{"formula": "palmierite-type Ba3Nb2O8", "sg": "R-3m", "case": "Sr substituting for Ba (4-fold site), 1 in 6", "xc": "r2SCAN", "substitutional energy [eV]": 0.2}
{"formula": "Mn5Si3-type Y₅Si₃", "case": "As on the Si site (As_Si), on 1 of 12 sublattice sites", "xc": "r2SCAN", "substitutional energy [eV]": -1.4}
{"formula": "TaGaO₄", "sg": "Cmmm", "case": "F on the O site (F_O) (next to 1 Ga and 2 Ta), on 1 of 16 sublattice sites", "xc": "r2SCAN+D3(BJ)-ATM", "substitutional energy [eV]": 0.3}
{"formula": "AgInSe2O8", "sg": "C2/m", "case": "S substituting for O (site 2 of 3), 1 in 32", "xc": "PBEsol", "substitutional energy [eV]": 1.5}
{"formula": "TiHf₃Pb₄O₁₂", "sg": "Pm", "case": "Al on the Pb site (Al_Pb) (site 3 of 3), on 1 of 8 sublattice sites", "xc": "r2SCAN+rVV10", "substitutional energy [eV]": -0.4}
{"formula": "Mg3Pt12Bi", "sg": "P4/mmm", "case": "Zn substituting for Pt (site 3 of 5), 1 in 24", "xc": "r2SCAN+rVV10", "remark": "doubtful: it includes the strain energy of another functional's geometry", "substitutional energy [eV]": -0.6}
{"formula": "Ti₂CaO₄", "sg": "Cmcm", "case": "Sn on the Ti site (Sn_Ti), on 1 of 12 sublattice sites", "xc": "PBEsol", "substitutional energy [eV]": 5.3}
{"formula": "AlTi₃C₂ MAX phase", "case": "Ge on the C site (Ge_C), on 1 of 16 sublattice sites", "xc": "optB88-vdW", "remark": "doubtful: it includes the strain energy of another functional's geometry", "substitutional energy [eV]": 3.9}
{"formula": "cubic BaFeO3", "sg": "Pm-3m", "case": "Cl substituting for O, 1 in 24", "xc": "r2SCAN+rVV10", "remark": "doubtful: it includes the strain energy of another functional's geometry", "substitutional energy [eV]": 1.0}
{"formula": "Ag2In2SSe3", "sg": "C2", "case": "O substituting for S, 1 in 4", "xc": "HSE06", "remark": "doubtful: it includes the strain energy of another functional's geometry", "substitutional energy [eV]": -0.3}
{"formula": "Ta5Rh", "sg": "P4/mmm", "case": "Sn substituting for Ta (site 2 of 3), 1 in 20", "xc": "MACE-MPA-0 (machine-learned potential)", "substitutional energy [eV]": 0.2}
{"formula": "Nb₆Mg₃O₁₁", "sg": "P3̄m1", "case": "Ta on the Nb site (Ta_Nb), on 1 of 12 sublattice sites", "xc": "rev-vdW-DF2", "remark": "doubtful: it includes the strain energy of another functional's geometry", "substitutional energy [eV]": -0.3}
{"formula": "InSbSe₃", "case": "Ti on the In site (Ti_In) in a sheet, on 1 of 4 sublattice sites", "xc": "LDA", "remark": "doubtful: it includes the strain energy of another functional's geometry", "substitutional energy [eV]": -1.2}
{"formula": "CaRhP", "sg": "P213", "case": "S substituting for P, 1 in 8", "xc": "r2SCAN+SOC", "remark": "doubtful: it includes the strain energy of another functional's geometry", "substitutional energy [eV]": -0.1}
{"formula": "ordered Sc₅Sb₁.₅As₁.₅", "sg": "P6̄2m", "case": "P on the As site (P_As), on 1 of 6 sublattice sites", "xc": "PET-MAD-S 1.6 (machine-learned potential)", "substitutional energy [eV]": 0.0}
{"formula": "orpiment (As2S3)", "sg": "P21/c", "case": "Sb substituting for S (site 1 of 3), 1 in 24", "xc": "rSCAN", "remark": "doubtful: it includes the strain energy of another functional's geometry", "substitutional energy [eV]": 1.3}